Computed values

Formula; Functional; d(In-As) to the leaving ligand in the reactant [Å]; Total bond order to the leaving ligand (Wiberg-Mayer analysis); Relaxed force constant of the dissociating bond [N/m]; net Bader charge on the leaving group in the reactant [e]; Unrelaxed electronic dissociation energy [kJ mol⁻¹]
gas-phase reaction InH3(AsH3) → InH3 + AsH3; PBE0-D3(BJ); 2.897; 0.46; 31; 0.11; 49